Simulation summary

Pt(110)/β-Ga2O3(100) interface with Zr on the Ga site, 1.89×10¹⁴ cm⁻² / HSE06 (remark: a lone dopant may differ; an idealized interface; the same calculation in r2SCAN failed its lab check on Si and Ge) / E_bulk − E_interface for a substitutional dopant on the Ga site of β-Ga2O3, with E_interface taken at the main interface site 1.75 eV / ΔE(X_Ga, 4th atomic layer of β-Ga2O3) vs. main interface site 1.23 eV / defect energy difference from the main interface site, Ga-substitutional in layer 1 of β-phase Ga2O3 0.00 eV
Si0.75Ge0.25 on (001) Si with Mg substitution for either Ge or Si at the interface, 1.69×10¹⁴ cm⁻² / r2SCAN (remark: the alloy is an ordered stand-in) / energy with respect to the main interfacial site when replacing Si in the silicon interior 0.25 eV / E(Si site, 6th atomic layer of Si) − E(main interface site) 0.26 eV / dopant energy on the Si lattice site in the third Si atomic layer from the interface, relative to the primary interface site 0.23 eV / E(Si site, 2nd atomic layer of Si) − E(main interface site) 0.21 eV / energy with respect to the main interfacial site when replacing Si in the first atomic layer of silicon 0.25 eV / energy of the Si-site substitutional defect in the first atomic layer on the Si0.75Ge0.25 side, relative to the primary interface site 0.07 eV
P-doped ZrSi2(010)/Si(001) interface (P on Si site), 1.69×10¹⁴ cm⁻² / r2SCAN (remark: the contact is strongly strained; an idealized interface; this method failed its lab check) / energy to move the dopant from the main interface site to the Si site in the third atomic layer of ZrSi2 0.00 eV / ΔE (substituting for Si in bulk ZrSi2, relative to the main interface site) -0.03 eV
S substituting for Ge or Si at the Ge/Si(110) heterointerface, 1.59×10¹⁴ cm⁻² / r2SCAN / E(Ge site, 2nd atomic layer of Ge) − E(main interface site) 0.07 eV / energy with respect to the main interfacial site when replacing Ge in the germanium interior 0.01 eV
Ge in place of Ga at the interface of Au(001) on GaAs(001), 1.56×10¹⁴ per cm² / HSE06 (remark: an idealized interface; the same calculation in r2SCAN failed its lab check on Si and Ge) / ΔE (substituting for Ga in bulk GaAs, relative to the main interface site) 0.99 eV / energy to move the dopant from the main interface site to the Ga site in the third atomic layer of GaAs 0.26 eV / energy of the Ga-site substitutional defect in the first atomic layer on the GaAs side, relative to the primary interface site 0.00 eV
C incorporated on As or P sites at the In0.5Ga0.5P/GaAs(001) heterojunction interface, 1.56×10¹⁴ cm⁻² / r2SCAN / ΔE (substituting for As in bulk GaAs, relative to the main interface site) 0.01 eV / energy at the As site in the seventh atomic layer of GaAs relative to the main interface site 0.01 eV / energy to move the dopant from the main interface site to the As site in the third atomic layer of GaAs 0.03 eV / energy of the As-site substitutional defect in the first atomic layer on the GaAs side, relative to the primary interface site 0.00 eV / dopant energy on the P lattice site in the second In0.5Ga0.5P atomic layer from the interface, relative to the primary interface site 0.06 eV / ΔE (substituting for P in bulk In0.5Ga0.5P, relative to the main interface site) 0.20 eV
N in place of Si at the interface of C54-TiSi2(010) on Si(001), 1.35×10¹⁴ per cm² / HSE06 (remark: another sort of site lies lower; a nearly equal site gives another shift; the contact is strongly strained; an idealized interface; the same calculation in r2SCAN failed its lab check) / energy with respect to the main interfacial site when replacing Si in the silicon interior 2.48 eV / dopant energy on the Si lattice site in the third Si atomic layer from the interface, relative to the primary interface site 0.77 eV / E(Si site, 2nd atomic layer of Si) − E(main interface site) 0.00 eV / interstitial site energy at the interface, referenced to the main interface site -0.95 eV / substitutional impurity energy on the Si site in the second atomic layer of C54-TiSi2, relative to the main interface site 0.25 eV / relative substitution energy, Si site, C54-TiSi2 bulk, vs. main interface site 2.96 eV
Sb-doped Y3Si5(0001)/Si(111) interface (Sb on Si site), 1.3×10¹⁴ cm⁻² / r2SCAN (remark: a lone dopant may differ; an idealized interface; this method failed its lab check) / energy with respect to the main interfacial site when replacing Si in the silicon interior 0.72 eV / E(Si site, 6th atomic layer of Si) − E(main interface site) 0.70 eV / dopant energy on the Si lattice site in the third Si atomic layer from the interface, relative to the primary interface site 0.69 eV / E(Si site, 2nd atomic layer of Si) − E(main interface site) 0.52 eV / interstitial site energy at the interface, referenced to the main interface site 0.24 eV / energy with respect to the main interfacial site when replacing Si in the first atomic layer of silicon 0.00 eV
type-A CoSi2 contact on Si(111), CoSi2(111)∥Si(111), with Ge dopant atoms on interfacial Si sites, 1.95×10¹⁴ cm⁻² / HSE06 (remark: the contact is strongly strained; an idealized interface; the same calculation in r2SCAN failed its lab check) / energy with respect to the main interfacial site when replacing Si in the silicon interior 0.00 eV / dopant energy on the Si lattice site in the third Si atomic layer from the interface, relative to the primary interface site 0.00 eV / E(Si site, 2nd atomic layer of Si) − E(main interface site) 0.00 eV / ΔE (substituting for Si in bulk CoSi2, relative to the main interface site) 0.57 eV
NiSi2(111) contact to Si(111) in the type-B epitaxial orientation, with phosphorus substituted for silicon at the interface, 1.95×10¹⁴ cm⁻² / r2SCAN (remark: a lone dopant may differ; an idealized interface; this method failed its lab check) / ΔE (substituting for Si in bulk NiSi2, relative to the main interface site) 0.85 eV
interstitial F at the PtSi(110)/Si0.5Ge0.5(111) interface, 1.25×10¹⁴ cm⁻² / HSE06 (remark: another sort of site lies lower; a lone dopant may differ; an idealized interface; the same calculation in r2SCAN failed its lab check) / energy difference, bulk interstitial in Si0.5Ge0.5 minus principal interface site 1.27 eV / interstitial site energy at the interface, referenced to the main interface site 0.00 eV / energy difference, bulk interstitial in PtSi minus principal interface site 2.79 eV
Co in place of Ti at the interface of C54-TiSi2(311) on Si(111), 1.3×10¹⁴ per cm² / HSE06 (remark: another sort of site lies lower; the contact is strongly strained; an idealized interface; the same calculation in r2SCAN failed its lab check) / energy with respect to the main interfacial site when replacing Si in the first atomic layer of silicon -0.39 eV / relative energy of an impurity replacing Ti in the first atomic layer of C54 TiSi2, with respect to the main interface site 0.00 eV
Sn in place of Ge or Si at the interface of Si0.5Ge0.5 on Ge(001), 1.55×10¹⁴ per cm² / HSE06 (remark: the alloy is an ordered stand-in) / energy with respect to the main interfacial site when replacing Ge in the germanium interior 0.02 eV / dopant energy on the Ge lattice site in the third Ge atomic layer from the interface, relative to the primary interface site 0.01 eV / E(Ge site, 2nd atomic layer of Ge) − E(main interface site) 0.00 eV / ΔE (substituting for Si in bulk Si0.5Ge0.5, relative to the main interface site) 0.02 eV
Al in place of Ga at the interface of InAs on GaSb(001), 1.33×10¹⁴ per cm² / HSE06 / ΔE (substituting for Ga in bulk GaSb, relative to the main interface site) 0.02 eV / energy difference ΔE when replacing Ga in the fourth GaSb atomic layer, measured from the main interface site 0.02 eV / dopant energy on the Ga lattice site in the second GaSb atomic layer from the interface, relative to the primary interface site 0.00 eV
Se in place of As at the interface of Ag(110) on GaAs(110), 2.2×10¹⁴ per cm² / HSE06 (remark: a lone dopant may differ; an idealized interface; the same calculation in r2SCAN failed its lab check on Si and Ge) / ΔE (substituting for As in bulk GaAs, relative to the main interface site) 1.26 eV / dopant energy on the As lattice site in the second GaAs atomic layer from the interface, relative to the primary interface site 0.14 eV / energy of the As-site substitutional defect in the first atomic layer on the GaAs side, relative to the primary interface site 0.00 eV
Si0.5Ge0.5 on (111) Si with Be substitution for either Ge or Si at the interface, 1.95×10¹⁴ cm⁻² / HSE06 (remark: the alloy is an ordered stand-in) / energy with respect to the main interfacial site when replacing Si in the silicon interior 0.65 eV / dopant energy on the Si lattice site in the second Si0.5Ge0.5 atomic layer from the interface, relative to the primary interface site 0.00 eV / ΔE (substituting for Si in bulk Si0.5Ge0.5, relative to the main interface site) -0.06 eV
C54-TiSi2(311)//Si(111) interface, W on Ti site, 1.3×10¹⁴ cm⁻² / HSE06 (remark: a nearly equal site gives another shift; the contact is strongly strained; an idealized interface; the same calculation in r2SCAN failed its lab check) / substitutional impurity energy on the Ti site in the second atomic layer of C54-TiSi2, relative to the main interface site 0.00 eV / relative substitution energy, Ti site, C54-TiSi2 bulk, vs. main interface site -0.16 eV
Ge-doped WSi2(110)/Si(111) interface (Ge on Si site), 1.95×10¹⁴ cm⁻² / r2SCAN (remark: the contact is strongly strained; an idealized interface; this method failed its lab check) / energy with respect to the main interfacial site when replacing Si in the silicon interior 0.04 eV / E(Si site, 6th atomic layer of Si) − E(main interface site) 0.04 eV / dopant energy on the Si lattice site in the third Si atomic layer from the interface, relative to the primary interface site 0.02 eV / E(Si site, 2nd atomic layer of Si) − E(main interface site) 0.00 eV / energy with respect to the main interfacial site when replacing Si in the first atomic layer of silicon 0.11 eV / ΔE (substituting for Si in bulk WSi2, relative to the main interface site) 0.93 eV
Si0.75Ge0.25 on (001) Si with Pb substitution for either Ge or Si at the interface, 1.69×10¹⁴ cm⁻² / r2SCAN (remark: the alloy is an ordered stand-in) / energy with respect to the main interfacial site when replacing Si in the silicon interior 0.03 eV / E(Si site, 6th atomic layer of Si) − E(main interface site) 0.03 eV / dopant energy on the Si lattice site in the third Si atomic layer from the interface, relative to the primary interface site 0.00 eV / E(Si site, 2nd atomic layer of Si) − E(main interface site) 0.00 eV / energy with respect to the main interfacial site when replacing Si in the first atomic layer of silicon 0.04 eV / energy of the Si-site substitutional defect in the first atomic layer on the Si0.75Ge0.25 side, relative to the primary interface site 0.01 eV
molybdenum substitution for cobalt at the CoSi2(110)/Si(110) interface, 1.59×10¹⁴ cm⁻² / r2SCAN (remark: another sort of site lies lower; the contact is strongly strained; an idealized interface; this method failed its lab check) / energy of an interstitial in bulk Si relative to the main interface site 1.68 eV / energy of the Co-site substitutional defect in the first atomic layer on the CoSi2 side, relative to the primary interface site 0.00 eV / interstitial site energy at the interface, referenced to the main interface site -0.78 eV / dopant energy on the Co lattice site in the second CoSi2 atomic layer from the interface, relative to the primary interface site 0.32 eV / ΔE (substituting for Co in bulk CoSi2, relative to the main interface site) 0.26 eV / energy difference, bulk interstitial in CoSi2 minus principal interface site -0.47 eV
interstitial Na at the β-Si3N4/Si(111) interface, 1.95×10¹⁴ cm⁻² / HSE06 (remark: another sort of site lies lower; an idealized interface; this method failed its lab check) / energy of an interstitial in bulk Si relative to the main interface site 1.98 eV / energy difference between the N-substitutional interface site and the main interface site (former minus latter) -0.41 eV / interstitial site energy at the interface, referenced to the main interface site 0.00 eV
In in place of Si at the interface of Y3Si5(0001) on Si(111), 1.3×10¹⁴ per cm² / r2SCAN (remark: a nearly equal site gives another shift; an idealized interface; this method failed its lab check) / energy with respect to the main interfacial site when replacing Si in the silicon interior 0.97 eV / E(Si site, 6th atomic layer of Si) − E(main interface site) 0.84 eV / dopant energy on the Si lattice site in the third Si atomic layer from the interface, relative to the primary interface site 0.58 eV / E(Si site, 2nd atomic layer of Si) − E(main interface site) 0.00 eV / energy with respect to the main interfacial site when replacing Si in the first atomic layer of silicon 0.18 eV / dopant energy on the Si lattice site in the second Y3Si5 atomic layer from the interface, relative to the primary interface site 0.10 eV
H interstitial at the PtSi(110)/Si(111) interface, 1.3×10¹⁴ cm⁻² / r2SCAN (remark: another sort of site lies lower; a lone dopant may differ; an idealized interface; this method failed its lab check) / energy of an interstitial in bulk Si relative to the main interface site 1.41 eV / interstitial site energy at the interface, referenced to the main interface site 0.00 eV / energy difference between the Pt-substitutional interface site and the main interface site (former minus latter) -0.13 eV / energy difference, bulk interstitial in PtSi minus principal interface site 1.15 eV / ΔE (substituting for Si in bulk PtSi, relative to the main interface site) 0.73 eV / ΔE (substituting for Pt in bulk PtSi, relative to the main interface site) 0.78 eV
substitutional Sc on the Ti site at the TiSi(101)/Si(001) interface, 1.69×10¹⁴ cm⁻² / HSE06 (remark: an idealized interface; the same calculation in r2SCAN failed its lab check) / energy of the Ti-site substitutional defect in the first atomic layer on the TiSi side, relative to the primary interface site 0.00 eV / energy to move the dopant from the main interface site to the Ti site in the third atomic layer of TiSi 0.09 eV / ΔE (substituting for Ti in bulk TiSi, relative to the main interface site) 0.15 eV
Sb incorporated on As or P sites at the In0.5Ga0.5As/InP(001) heterojunction interface, 1.43×10¹⁴ cm⁻² / r2SCAN / ΔE (substituting for P in bulk InP, relative to the main interface site) 0.06 eV / relative energy (P-site substitution in the 6th InP atomic layer vs. main interfacial site) 0.06 eV / energy difference ΔE when replacing P in the fourth InP atomic layer, measured from the main interface site 0.06 eV / dopant energy on the P lattice site in the second InP atomic layer from the interface, relative to the primary interface site 0.03 eV / energy of the As-site substitutional defect in the first atomic layer on the In0.5Ga0.5As side, relative to the primary interface site 0.00 eV / ΔE (substituting for As in bulk In0.5Ga0.5As, relative to the main interface site) -0.04 eV
Te on the shared Ge/Si sublattice at the interface of C49-TiSi2(010) with Si0.5Ge0.5(001), 1.62×10¹⁴ cm⁻² / r2SCAN (remark: a lone dopant may differ; an idealized interface; this method failed its lab check) / ΔE (substituting for Si in bulk Si0.5Ge0.5, relative to the main interface site) 2.75 eV / ΔE (substituting for Ge in bulk Si0.5Ge0.5, relative to the main interface site) 2.78 eV / relative energy (Si-site substitution in the 6th Si0.5Ge0.5 atomic layer vs. main interfacial site) 2.73 eV / energy to move the dopant from the main interface site to the Si site in the third atomic layer of Si0.5Ge0.5 1.74 eV / energy of the Si-site substitutional defect in the first atomic layer on the Si0.5Ge0.5 side, relative to the primary interface site 0.99 eV / ΔE (Si-substitutional, 1st atomic layer of C49-TiSi2, vs. main interface site) 0.00 eV
NiSi2(111) contact to Si(111) in the type-B epitaxial orientation, with carbon substituted for silicon at the interface, 1.95×10¹⁴ cm⁻² / r2SCAN (remark: another sort of site lies lower; a lone dopant may differ; an idealized interface; this method failed its lab check) / ΔE (substituting for Ni in bulk NiSi2, relative to the main interface site) 1.59 eV / ΔE (substituting for Si in bulk NiSi2, relative to the main interface site) 2.16 eV
Be in place of Al or Ga at the interface of Al0.25Ga0.75N on GaN(0001), 2.85×10¹⁴ per cm² / r2SCAN / ΔE (substituting for Ga in bulk GaN, relative to the main interface site) 0.00 eV / relative energy for Ga-site substitution in the 5th GaN atomic layer (main interface site taken as zero) -0.01 eV / energy to move the dopant from the main interface site to the Ga site in the third atomic layer of GaN 0.00 eV / energy of the Ga-site substitutional defect in the first atomic layer on the GaN side, relative to the primary interface site 0.00 eV / dopant energy on the Al lattice site in the second Al0.25Ga0.75N atomic layer from the interface, relative to the primary interface site 0.00 eV / ΔE (substituting for Al in bulk Al0.25Ga0.75N, relative to the main interface site) 0.04 eV
tin incorporated on aluminum, gallium or indium sites at the interface between In0.5Al0.5P and the In0.5Ga0.5P(001) substrate, 1.55×10¹⁴ cm⁻² / r2SCAN / ΔE (substituting for Al in bulk In0.5Al0.5P, relative to the main interface site) 0.07 eV / ΔE (substituting for In in bulk In0.5Al0.5P, relative to the main interface site) 0.00 eV
GaP/Si(001) heterojunction with Al replacing an interfacial Si atom, 1.69×10¹⁴ cm⁻² / r2SCAN / energy with respect to the main interfacial site when replacing Si in the silicon interior 1.04 eV / energy at the substitutional site in the seventh Si atomic layer relative to the main interface site 1.05 eV / dopant energy on the Si lattice site in the third Si atomic layer from the interface, relative to the primary interface site 0.98 eV / energy with respect to the main interfacial site when replacing Si in the first atomic layer of silicon 0.00 eV
C in place of Si at the interface of SiO2 on Si(001), rough model, 1.69×10¹⁴ per cm² / r2SCAN (remark: energies inside the oxide are probably several eV too high; a lone dopant may differ; an idealized interface; this method failed its lab check) / ΔE (substituting for Si in bulk SiO2, relative to the main interface site) 6.41 eV / ΔE (substituting for O in bulk SiO2, relative to the main interface site) 2.67 eV
In0.5Ga0.5As/InP(001) heterojunction with an interfacial Cl interstitial, 1.43×10¹⁴ cm⁻² / r2SCAN (remark: a nearly equal site gives another shift) / energy difference, bulk interstitial in InP minus principal interface site 0.54 eV / interstitial site energy at the interface, referenced to the main interface site 0.00 eV / energy difference, bulk interstitial in In0.5Ga0.5As minus principal interface site -0.16 eV